{"formula": "N on O's site in amorphous In-Zn oxide (In:Zn = 1:1)", "case": "at an O site originally bonded to Zn at 1.96 Å, In at 2.09 Å, In at 2.14 Å, Zn at 2.22 Å", "xc": "DD-PBE0", "remark": "a learned potential made the glass; not checked against measurements, and a related check on crystals missed; a single hole may be bound too weakly; one site in one model; includes a lasting rearrangement of the glass", "E_CBM - E(+/0) [eV]": 0.56, "E(+/0) - E_VBM [eV]": 2.18}
{"formula": "substitutional N at the O site in amorphous InGaZnO4 quenched at 270 K/ps", "case": "O site originally coordinated by two Zn at 1.87 and 1.98 Å and two In at 2.08 and 2.22 Å", "xc": "DFT (r2SCAN)", "remark": "a learned potential made the glass; not checked against measurements, and a related check on crystals missed; a single hole may be bound too weakly; one site in one model", "E_CBM - E(0/-) [eV]": 0.57, "E(0/-) - E_VBM [eV]": 0.67}
{"formula": "defect of charge +2 consisting of holes self-trapped as a peroxide in an amorphous oxide of indium, gallium and zinc in the atomic ratio 1:3:6", "case": "within a few Å of an O site at EV, original Zn–O bond distances 1.96/1.96/2.02/2.04 Å", "xc": "DFT (r2SCAN)", "remark": "a learned potential made the glass; not checked against measurements, and a related check on crystals missed; one site in one model; the holes would rather be in the valence band", "E_CBM - E(2+/0) [eV]": 1.45, "E(2+/0) - E_VBM [eV]": -0.10}
{"formula": "N_O in amorphous In-Ga-Zn-O (In:Ga:Zn = 4:1:1)", "case": "at an O site with original In–O bond lengths of 2.14, 2.18, 2.24 and 2.40 Å", "xc": "HSE06 (relaxed in HSE06)", "remark": "a learned potential made the glass; not checked against measurements, and a related check on crystals missed; one site in one model", "E_CBM - E(+/0) [eV]": 0.63, "E_CBM - E(0/-) [eV]": 0.63, "E(+/-) - E_VBM [eV]": 1.57, "E(+/0) - E_VBM [eV]": 1.57, "E(0/-) - E_VBM [eV]": 1.57}
{"formula": "H_i in a-In-Ga-O (In:Ga = 1:2)", "case": "sample-averaged", "xc": "HSE06 (relaxed in HSE06)", "remark": "a learned potential made the glass; not checked against measurements; the RPA puts such levels lower in energy", "(+1/-1) CTL below the CBM (minimum-energy site for each charge, hydridic H only at -1) [eV]": -0.69, "depth of the thermodynamic transition level ε(+1/-1) below the CBM, using the most stable site for each charge [eV]": -0.40}
{"formula": "interstitial O2 in amorphous Ga-Zn-O (Ga:Zn = 1:1)", "case": "site beside a cavity, triplet O2 when q = 0, no metal–O bond at either end", "xc": "hybrid DFT (HSE06)", "remark": "a learned potential made the glass; not checked against measurements, and a related check on crystals missed; one site in one model", "E_CBM - E(0/2-) [eV]": 0.77, "E_CBM - E(0/-) [eV]": 0.85, "E_CBM - E(-/2-) [eV]": 0.69}
{"formula": "O_i in a-In-Ga-O (In:Ga = 2:1)", "case": "site where the 0 charge state forms a peroxide anion, each O coordinated to two In, at 2.10 and 2.12 Å for one O and 2.27 and 2.33 Å for the other", "xc": "DD-PBE0", "remark": "a learned potential made the glass; not checked against measurements, and a related check on crystals missed; one site in one model", "E_CBM - E(0/2-) [eV]": 1.10, "E(0/2-) - E_VBM [eV]": 2.20}
{"formula": "interstitial O in amorphous Ga2O3", "case": "at a site where it rests at charge 0 as a peroxide ion, with O bonded to Ga at 1.89 Å, Ga at 2.02 Å, and O bonded to Ga at 1.88 Å, Ga at 2.05 Å", "xc": "DFT (r2SCAN)", "remark": "a learned potential made the glass; not checked against measurements, and a related check on crystals missed; a single hole may be bound too weakly; one site in one model", "E_CBM - E(0/-) [eV]": 1.15, "E_CBM - E(-/2-) [eV]": 1.82, "E(0/-) - E_VBM [eV]": 1.15, "E(-/2-) - E_VBM [eV]": 0.48}
{"formula": "F_O in amorphous In-Ga-Zn-O (In:Ga:Zn = 1:1:2)", "case": "at an O position whose bonds measured 1.92 and 1.95 Å to Zn and 2.11 Å to In before the defect was introduced", "xc": "HISS", "remark": "a learned potential made the glass; not checked against measurements; one site in one model; includes a lasting rearrangement of the glass", "E_CBM - E(+/-) [eV]": -0.02}
{"formula": "O-vacancy defect in an a-In-Ga-O film composition of In:Ga = 1:5 (atomic)", "case": "180-atom model no. 8", "xc": "HISS", "remark": "a learned potential made the glass; not checked against measurements", "depth of the thermodynamic transition level ε(+2/0) below the CBM, using the most stable site for each charge [eV]": 0.15}